Computed values

Al$_{0.5}$Ga$_{0.5}$As (110) surface, otherwise clean, reaction CH3* + H* → CH4(g) (recombinative desorption) at two bonded surface atoms (Ga-CH3 and As-H), 1.36 nm² cell
functional: r2SCAN+rVV10
remark: one random arrangement of the alloy
C-H distance at the transition state (a bond that the reaction forms): 1.58 Å
Ga-C distance at the transition state (a bond that the reaction breaks): 2.13 Å
As-H distance at the transition state (a bond that the reaction breaks): 1.82 Å
lower bound on the transition state's imaginary frequency: 1128 cm-1

clean Si(001)-2×1, reaction SiH4(g) → SiH3* + H* (dissociative adsorption) at the two atoms of one dimer (bare Ge and bare Ge), 2.36 nm² cell
functional: transition-state theory on rev-vdW-DF2//r2SCAN+rVV10
remark: r2SCAN+rVV10 missed its lab check on barriers
log10 of the rate of crossing the barrier in s⁻¹ (from the gas at 1 Torr, per free site, 400 °C): 0.6
log10 of the rate of crossing the barrier in s⁻¹ (from the gas at 1 Torr, per free site, 600 °C): 1.2
log10 of the rate of crossing the barrier in s⁻¹ (from the gas at 1 Torr, per free site, 800 °C): 1.7
log10 of the rate of crossing the barrier in s⁻¹ (from the gas at 1 Torr, per free site, 1000 °C): 2.1
log10 of the rate constant of crossing the barrier in s⁻¹ (from the adsorbed state, 400 °C): 7.6
log10 of the rate constant of crossing the barrier in s⁻¹ (from the adsorbed state, 600 °C): 8.7

the gas-phase ion-pair formation e⁻ + AlMe2(tBu) → AlMe(tBu)⁺ + CH3⁻ + e⁻
functional: B2GP-PLYP-D3(BJ)//ωB97X-D3(BJ)
remark: not checked against measurements
thermochemical threshold energy at 0 K: 9.43 eV

4H-SiC (space group P63mc), interstitial H, 4H polytype, charge 0, spin 1/2, about C3v symmetry, nucleus: Si with 4 C at 1.89 to 1.91 Å and 1 H at 1.94 Å, 1.94 Å from the atom with the most spin, mean of 3 alike
functional: HSE06 hybrid DFT
remark: this charge is never the stable one; the isotropic part lacks core polarization
isotropic ²⁹Si hyperfine coupling a: -31.6 MHz
axial ²⁹Si hyperfine coupling b (A∥ = a + 2b): 0.66 MHz

tetragonal (P42/nmc) HfO2 with Al on 6.25% of the cation sites, Sc on 6.25% of the cation sites and compensating vacancies on 3.12% of the O sites, stress-free, one quasi-random Hf28Al2Sc2O62 cell
functional: r2SCAN+rVV10
remark: not checked against measurements; the tetragonal cell is distorted, and is tetragonal only on average
Hill bulk modulus: 190 GPa
Hill shear modulus: 78 GPa

gaseous SiMe3(OCH2CF3)⁺, doublet, cation of: trimethyl(2,2,2-trifluoroethoxy)silane
functional: ωB97X-D3(BJ)
largest C-Si-O angle: 118 degrees

amorphous SiBCN with 8% H (modelled as Si28B24N54C8H10), reaction B-N + HF → B-F + H-N of one molecule with one B-N bond, lowest found in a search over such bonds
functional: r2SCAN on r2SCAN+rVV10 geometries
remark: barely checked against measurements; the glass is a bond-switching model; this glass's gap and easiest reactions may be those of defects; probably about 0.2 eV too low, to judge by coupled cluster on molecules; the molecule may have easier ways to react; the attacked bond doesn't fully break
transition-state energy (relative to the free gas and the empty glass): -0.44 eV

the reaction Al(CH3)Cl* → AlCl* + CH3* on Rh(111)
functional: harmonic transition-state theory on RPBE//rev-vdW-DF2
log10 of the forward rate constant in s⁻¹ (200 °C): 10.3
log10 of the forward rate constant in s⁻¹ (300 °C): 10.7
log10 of the forward rate constant in s⁻¹ (400 °C): 10.9
log10 of the backward rate constant in s⁻¹ (300 °C, per site at unit coverages): 11.3

BH$_2$OC(CH$_3$)(CHC(CH$_3$)(O)) surface species on Mo(321)
functional: rev-vdW-DF2
remark: this method missed its lab check
adsorption energy (negative if bound): -3.56 eV
formation energy (against BH3(g), H2O(g), CH4(g) and H2(g)): 0.00 eV

one arsenic atom incorporated on the silicon sublattice of CoSi at 0.6 Å below the Co/Si-terminated (100) face
functional: rev-vdW-DF2
height of As above the clean surface's top atoms: -0.34 Å
displacement of As from the lattice site: 0.31 Å
distance from As to the nearest Co: 2.26 Å
distance from As to the nearest Si: 2.70 Å
Bader charge of As: -0.10 e
largest displacement of a host atom: 0.08 Å

Ge(111), with one H on each top Ge atom, reaction Ge-H* + MoO2Cl2 → Ge-MoO2Cl* + HCl (ligand exchange on a hydrogen-ended surface), 1.25 nm² cell
functional: RPBE//r2SCAN+rVV10
remark: not checked against measurements
activation barrier (from the adsorbed state): 1.45 eV
transition-state energy (relative to the separated reactants): 1.73 eV
reverse barrier (from the adsorbed products): 0.53 eV
overall barrier (largest rise from any state to a later one, desorption included): 1.73 eV

clean ruthenium (0001) surface, reaction [C6H17N2Si]* + Ru(tmm)(CO)3 → [C6H17N2Si]Ru(tmm)(CO)2* + CO (Ru(tmm)(CO)3 = tricarbonyl(trimethylenemethane)ruthenium) at a full inhibitor layer of bis(dimethylamino)dimethylsilane (bound by SiMe2(NMe2)2 → SiC6H17N2* + ½ H2; 1.9 per nm²), 1.57 nm² cell, gas at 10 Pa
functional: transition-state theory on r2SCAN+rVV10
remark: not checked against measurements; an unconfirmed saddle; with estimated vibrations
log10 of the net rate per site in s⁻¹, ignoring competing reactions (150 °C): -17.9
log10 of the net rate per site in s⁻¹, ignoring competing reactions (250 °C): -14.7
log10 of the net rate per site in s⁻¹, ignoring competing reactions (350 °C): -12.5

C (space group Fd$\bar{3}$m, no. 227), Mo$_\text{C}$ defect, net spin 2 μB at charge 0 and 1 μB at charge -1
functional: DD-r2SCAN
remark: such values missed their lab check
emission width at 0 K (electron capture at charge 0): 0.12 eV
emission width at 0 K (hole capture at charge -1): 0.12 eV

underdense amorphous InGaZnO$_4$ of density 4.75 g/cm³, O atom (bonded to 1 Ga and 2 Zn; 3.28 Å from the defect) at an O vacancy holding one H (charge -1; as H on metal; the missing O was bonded to 2 In and 1 Ga; nearest metals Ga at 1.8 Å, In at 2.2 Å, Zn at 2.7 Å, Ga at 3.0 Å and In at 3.2 Å)
functional: HSE06 on r2SCAN geometries
remark: such values missed their lab check; a learned potential made the glass; it may ionize in a larger cell; metals trap two of the electrons, and in HSE06 such forms are almost never as stable as charge +1; the sign means little, as η is near 1
quadrupole coupling C_Q of ¹⁷O: -4.85 MHz

calcium nickel germanide (CaNi$_2$Ge$_2$) (space group I4/mmm, no. 139), r2SCAN structure
functional: r2SCAN+SOC
mean Fermi velocity: 5.66 ×10⁵ m/s

reaction Ni(CH$_2$CHCH$_2$)* + H* → Ni* + CH$_3$CHCH$_2$* on Al/Ni-terminated NiAl(110)
functional: rev-vdW-DF2
remark: the saddle is only one stage's, and another may be higher; DFT didn't follow the whole path
Ni-C distance in the transition state (breaking bond): 2.75 Å
C-H distance in the transition state (forming bond): 1.10 Å
magnitude of the transition state's imaginary frequency (rigid slab): 54 cm-1
net Bader charge on the adsorbate in the transition state: -1.05 e
zero-point correction to the forward barrier: 0.08 eV

Ir(111)-(2×2)-O (θ = 1/4, fcc sites), Cl atom (bonded to Ta; Cl-Ta 2.34 Å) of intact adsorbed TaCl5, coverage 0.98 per nm²
functional: r2SCAN ΔSCF on r2SCAN+rVV10 geometries
remark: not checked against measurements; at best metastable, as a reacted form is lower; a bond of the surface opens
core-level Cl 2p3/2 binding-energy shift (relative to Cl bonded to Ta in gaseous TaCl5, 2.27 Å from its heavy neighbour, after adding the adsorbate-free surface's work function): -3.07 eV
initial-state part of the Cl 2p3/2 shift (relative to Cl bonded to Ta in gaseous TaCl5, 2.27 Å from its heavy neighbour, after adding the adsorbate-free surface's work function): -1.42 eV
final-state (screening) part of the Cl 2p3/2 shift (relative to Cl bonded to Ta in gaseous TaCl5, 2.27 Å from its heavy neighbour, after adding the adsorbate-free surface's work function): -1.65 eV

isolated neutral H–W diatomic system, lowest electronic state found, head-on collision, by centre-of-mass energy
functional: scalar-relativistic PBE0
remark: not checked against measurements
distance of closest approach (at 300 eV): 0.3687 Å
distance of closest approach (at 1000 eV): 0.2223 Å
distance of closest approach (at 3000 eV): 0.1287 Å

Ni(111) slab, initially bare, with H surface coverage of 1.6 atoms per square nanometre, 0.62 nm² cell
functional: r2SCAN+rVV10
remark: from a provisional projection
mean ICOHP of the intact back bonds to Ni before the modification (surface Ni bonded to 1 H of the added atoms): -1.09 eV
mean ICOHP of the intact back bonds to Ni after the modification (surface Ni bonded to 1 H of the added atoms): -1.01 eV

SiH3I adsorbed on Si/Ti-terminated C54-TiSi2(131) (axes a < b < c)
functional: detailed balance with unit sticking on r2SCAN+rVV10//rev-vdW-DF2
remark: the same calculation in rev-vdW-DF2 missed its lab check on binding energies; some starts fell apart, so it may be short-lived
log10 of the desorption rate constant in s⁻¹ (200 °C): -1.9
log10 of the desorption rate constant in s⁻¹ (300 °C): 1.3
log10 of the desorption rate constant in s⁻¹ (400 °C): 3.5

gas-phase dissociation Ru(OMe)2 → Ru(OMe) + OCH3
functional: ωB97M-V//ωB97X-D3(BJ)
remark: not checked against measurements
bond dissociation energy at 0 K: 3.30 eV

α-Si$_3$N$_4$, K$_\text{Si}$ defect, on the 6c site with 4 N neighbours at a mean 1.74 Å
functional: r2SCAN meta-GGA
distance from the K atom to its nearest neighbour, N (charge -3): 2.49 Å
displacement of the K atom from the lattice site (charge -3): 2.37 Å

La7Ni16 (space group I-42m), r2SCAN structure
functional: r2SCAN+SOC + Boltzmann transport with a constant relaxation time
remark: the same calculation in r2SCAN missed its lab check on Hall coefficients for a constant mean free path
ordinary weak-field Hall coefficient at 295 K (negative if electron-like) (field along a): 8.68 ×10⁻¹⁰ m³/C
ordinary weak-field Hall coefficient at 295 K (negative if electron-like) (field along c): 3.49 ×10⁻¹⁰ m³/C
ordinary weak-field Hall coefficient at 295 K (negative if electron-like) (averaged over directions): 6.95 ×10⁻¹⁰ m³/C

one K atom on free-standing graphene with a single C vacancy, where it lands, in a periodic sheet of 71 atoms
functional: r2SCAN+rVV10
work function (on the atom's side): 3.00 eV